Simulation summary

We ran PET-OMat-S (machine-learned potential) on tetragonal TiRu2Al3 (space group No. 123) and found that its elastic stiffness c44 is 98.24 GPa, its Poisson's ratio (Voigt–Reuss–Hill average) is 0.274, its polycrystalline longitudinal sound velocity is 6.241 km s⁻¹, its transverse wave speed cT in a polycrystalline solid is 3.480 km s⁻¹ and its Debye temperature (elastic) is 472.4 K.

When TiSnS2Se2 (space group Pm) is calculated with rVV10, the bulk modulus B0 is 31 GPa.

When hexagonal NbCu2Al (space group No. 194) is calculated with HSE06, the calculated bandgap is 0.0 eV.

When ScRhIn5 (space group P4/mmm) is calculated with GGA-PBEsol, the N(E) within ~0.2 eV of EF is 0.325 states/eV per atom, the Voigt–Reuss–Hill shear modulus is 34.60 GPa, the Young's modulus (Voigt–Reuss–Hill average) is 91.31 GPa, the elastic stiffness c11 is 138.2 GPa, the elastic stiffness c12 is 48.03 GPa and the elastic stiffness c13 is 63.17 GPa.